Simulation summary

| Crystal | Theory | Remark | Energy of adsorption from the free atom (negative for stable adsorption) [eV] |
|---|---|---|---|
| a single Pt adatom on Pt(110)-(1×2), with missing rows | RPBE | the same calculation in r2SCAN+rVV10 missed its lab check on metal adatoms | -4.438 |
| homoepitaxial Cu adatom on Cu(111) under 1.5% biaxial compressive strain | r2SCAN+rVV10 | this method missed its lab check on metal adatoms | -3.173 |
| adsorbed F monomer on clean α-Al2O3(0001) | r2SCAN+rVV10 | not checked against measurements; may depend on the cell and k-mesh | -3.411 |
| isolated Ir_ad on Rh(111) (biaxial tension, ε = 1.5%) | r2SCAN+rVV10 | this method missed its lab check on metal adatoms; functionals disagree on its spin; the slab's magnetism may be an artefact | -5.272 |
| single Ru adatom on a pseudomorphic two-layer Pt film on Ru(0001) | r2SCAN+rVV10 | this method missed its lab check on metal adatoms; the adatom is metastable, as it's lower once it enters or rearranges the surface; the added element's arrangement is assumed | -4.547 |
| one Ru adatom on 0.25 ML S/Ir(111) | PBEsol | the same calculation in r2SCAN+rVV10 missed its lab check on metal adatoms; functionals disagree on its spin; the added element's arrangement is assumed | -5.612 |
| isolated Al adatom on Ag(111) | PBEsol | the same calculation in r2SCAN+rVV10 missed its lab check on metal adatoms | -2.897 |
| a single Co adatom on Co(0001) with Au in a quarter of its top layer | RPBE | the same calculation in r2SCAN+rVV10 missed its lab check on metal adatoms; the added element's arrangement is assumed | -3.530 |
| lone W adatom on the Al-alloyed Mo(110) surface, with Al in 25% of top-layer sites | r2SCAN+rVV10 | this method missed its lab check on metal adatoms; the added element's arrangement is assumed | -6.214 |
| single Ru atom adsorbed on a pseudomorphic Pd bilayer on W(110) | RPBE | the same calculation in r2SCAN+rVV10 missed its lab check on metal adatoms; the adatom is metastable, as it's lower once it enters or rearranges the surface; the added element's arrangement is assumed | -3.741 |
| single Mo adatom on diamond(111), with one H on each top C atom | r2SCAN+rVV10 | this method missed its lab check on metal adatoms; the adatom is metastable, as it's lower once it enters or rearranges the surface; it has partly or wholly broken a bond of the surface | -0.347 |
| lone Mo adatom on the In-alloyed Ta(110) surface, with In in 25% of top-layer sites | PBEsol | the same calculation in r2SCAN+rVV10 missed its lab check on metal adatoms; the added element's arrangement is assumed | -5.329 |